First-principles data

r²SCAN+U predicts that PdMnTeO6 [P-31c] has a net spin moment of 0.00 μ_B/atom.
r2SCAN predicts that Ta2HfC2 [Immm] has a net spin moment of 0.00 μ_B/atom.
r2SCAN gives Sc3TlC [Pm-3m] a net spin moment of 0.00 μ_B/atom.
r2SCAN predicts that Al4Ag8La [I4/mmm] has a net spin moment of 0.00 μ_B/atom.
r2SCAN predicts that GaSrP [Cmcm] has a net spin moment of 0.00 μ_B/atom.
r²SCAN+rVV10 predicts that PtCaP [P6_3/mmc] has a net spin moment of 0.00 μ_B/atom.
r2SCAN gives AlHg2CuS4 [I-42m] a net spin moment of 0.00 μ_B/atom.
r²SCAN+rVV10 gives NiSbSe [P2_13] a net spin moment of 0.00 μ_B/atom.
r2SCAN gives Rh5Fe2Ge [P4/mmm] a net spin moment of 0.93 μ_B/atom.
r2SCAN gives CaCu4As2 [R-3m] a net spin moment of 0.00 μ_B/atom.
r²SCAN+U+rVV10 gives Na2NiO2 [Cmc21] a net spin moment of 0.00 μ_B/atom.
r²SCAN+rVV10 predicts that RhCaAs2 [Cmcm] has a net spin moment of 0.00 μ_B/atom.
PBEsol predicts that Pd2Ti3 [P4/mmm] has a net spin moment of 0.00 μ_B/atom.
r²SCAN+U gives LiTiO(PO4) (lithium titanyl phosphate) [Pnma] a net spin moment of 0.00 μ_B/atom.
r²SCAN+rVV10 predicts that Li2C2 [Immm] has a net spin moment of 0.00 μ_B/atom.
r2SCAN gives Al5Ca5Sb [P-6m2] a net spin moment of 0.00 μ_B/atom.
HSE06+D3 predicts that KInBr4 [Pnna] has a net spin moment of 0.00 μ_B/atom.
r2SCAN predicts that HoMn2PN [Cmcm] (remark: 4f moments left out) has a net spin moment of 0.00 μ_B/atom.
HSE06+D3 predicts that La3AlS6 [Cmc21] has a net spin moment of 0.00 μ_B/atom.
vdW-DF3-opt2 gives Bi2CaTe4 [R-3m] a net spin moment of 0.00 μ_B/atom.
r2SCAN predicts that Ag2SrSi2 [I4/mmm] has a net spin moment of 0.00 μ_B/atom.
r2SCAN predicts that Pt3Rh [I4/mmm] has a net spin moment of 0.52 μ_B/atom.
r2SCAN gives Y4CaGe3O13 [P6_3] a net spin moment of 0.00 μ_B/atom.
r2SCAN gives Ti4SiN3 [P63/mmc] a net spin moment of 0.00 μ_B/atom.